First-principles data

Compound  Space group  Case  Method  Result  expt.
cubic SbOCl3  I-43m  -  r2SCAN+D4  ρ_calc 3.45 g/cc  -
monoclinic Cs2PuO2Cl4  C2/m  -  r2SCAN+rVV10  ρ_calc 4.47 g/cc; E_hull (compound itself excluded from the hull) -62 meV/atom; cohesive energy 4.18 eV atom⁻¹  -
hexagonal V  P6/mmm  without spin polarization  GGA-PBE  ρ_calc 6.12 g/cc; cohesive energy 5.27 eV atom⁻¹; electronic density of states at the Fermi level N(E_F) 1.20 per eV per atom  V (Im-3m): cohesive energy = 5.3 eV per atom (sublimation energy); V (cubic, Im-3m): density = 6110 kg/m³ (298 K)
monoclinic Li2Ni3O6  C2/m  -  r2SCAN+U  ρ_calc 4.79 g/cc; E_hull (compound itself excluded from the hull) 35 meV/atom  -
triclinic K3Fe4Cl12  P1  -  r2SCAN+U+rVV10  ρ_calc 2.65 g/cc; E_hull (compound itself excluded from the hull) 41 meV/atom  -
CsRbSr2F6  R3  -  GGA-PBE  ρ_calc 3.56 g/cc; E_hull (compound itself excluded from the hull) 34 meV/atom; cohesive energy 4.55 eV atom⁻¹  -
monoclinic LaBiOSe2  P2_1/m  -  r2SCAN+D4  ρ_calc 6.91 g/cc  -
tetragonal Ta2WC2  I4/mmm  -  r²SCAN  ρ_calc 15.33 g/cc; E_hull (compound itself excluded from the hull) 130 meV/atom; cohesive energy 8.24 eV atom⁻¹; electronic density of states at the Fermi level N(E_F) 0.29 per eV per atom  -